Simulation summary

When a 2D slab of monoclinic Hf3Ti2S2Se8 in C2/m, #12 (2 layers) is calculated with r2SCAN+D3(BJ), the calculated smallest direct gap is 0.298 eV.
We ran SCAN+rVV10 on triclinic ordered BiI2.5Br0.5 in P1, #1 and found that its energy of formation is -0.73 eV per atom.
When the neutral tellurium vacancy (V_Te) (next to 3 In) in a sheet of InSbSeTe2 (35-atom cell) is calculated with HSE06, the height between the outermost atoms is 6.845 Å, the mean outward shift of the defect site's first shell of neighbours is 0.390 Å and the largest shift of a host atom is 0.407 Å.
We ran r²SCAN on F substituting for O (site 1 of 4) in CdSn3O4 in P21/m (1 in 16) (remark: doubtful: it includes the strain energy of another functional's geometry) and found that its substitution energy is -1.23 eV.
We ran r2SCAN+D3(BJ)-ATM on a (11-20)-oriented trigonal LiLuTe2 surface in P-3m1, #164 (4.2 Å film) and found that its surface energy is 0.48 J/m².
When a (001)-oriented monoclinic Au5Cu2 surface in C2/c, #15 (3.6 Å film) is calculated with EAM (force field), the surface energy is 1.95 J/m².
We ran HSE06 on the (10-10) surface of TaIrAl in P-62m (19.3 Å film) and found that its calculated band gap is 0.00 eV.
We ran GGA-PBEsol on a lead substitutional on indium (Pb_In) in cubic PdNi4In in F-43m, #216 (1 in 4) (remark: doubtful) and found that its substitution energy is 1.10 eV.